{"compound": "C54 NbSi2", "space_group": "#70", "system": "(111) facet", "method": "r²SCAN", "surface energy [J/m²]": 1.8}
{"compound": "hexagonal ZrCoSb", "space_group": "#189", "method": "HSE06", "computed band gap [eV]": 0.0}
{"compound": "TlF-I", "method": "rev-vdW-DF2", "density [g/cm³]": 8.48, "energy above competing phases [meV/atom]": -205, "expt.": "TlF (Pbcm): density 8.2 g/cm³"}
{"compound": "cubic MgHf3N4", "space_group": "#221", "method": "r²SCAN, harmonic", "lowest optical phonon at Γ (negative if imaginary) by r2SCAN [cm⁻¹]": 140, "highest phonon at Γ without the LO shift by r2SCAN [cm⁻¹]": 542, "lowest phonon among the waves that double the cell (negative if imaginary) by r2SCAN [cm⁻¹]": 102, "most imaginary phonon (negative, or 0 if there is none) by r2SCAN [cm⁻¹]": 0, "top of the phonon spectrum by r2SCAN [cm⁻¹]": 613, "mean phonon frequency by r2SCAN [cm⁻¹]": 350}